According to r2SCAN-L, MgLuCu$_2$ [Cmcm] (remark: doubtful: it includes the strain energy of another functional's geometry) has an energy difference ΔE with respect to the Fm$\bar{3}$m phase of 52.61 meV atom⁻¹.
At the r2SCAN+D3(BJ) level, K$_2$SnI$_6$ [P2$_1$/c] (remark: doubtful: it includes the strain energy of another functional's geometry) shows an energy difference ΔE with respect to the Fm$\bar{3}$m phase of -39.28 meV atom⁻¹.
At the r2SCAN level, PtPdSi$_2$ [P4/mmm] (remark: doubtful: it includes the strain energy of another functional's geometry) shows an energy difference ΔE with respect to the Fm$\bar{3}$m phase of 29.51 meV atom⁻¹.